{"formula": "Pd6Sb4Y", "sg": "P-6m2, #187", "case": "Xe_{i}⁰, 33-atom cell, chemical potentials of the pure elements", "xc": "r²SCAN", "ΔE_f [eV]": 5.83}
{"formula": "Ge3Se2TeY6", "sg": "C2/m, #12", "case": "V_{Y}⁰ (next to 3 Ge, 2 Se and 1 Te), 36-atom cell, chemical potentials of the pure elements", "xc": "GGA-PBEsol", "ΔE_f [eV]": 4.58}
{"formula": "cubic perovskite CaCsH3", "case": "V_{Ca}⁰, 40-atom cell, chemical potentials of the pure elements", "xc": "r2SCAN+D4", "remark": "doubtful: it includes the strain energy of another functional's geometry", "ΔE_f [eV]": 7.69}
{"formula": "La2S2ScTe2", "sg": "I4/mmm, #139", "case": "N_{i}⁰, 35-atom cell, chemical potentials of the pure elements", "xc": "r²SCAN", "remark": "doubtful", "ΔE_f [eV]": -2.17}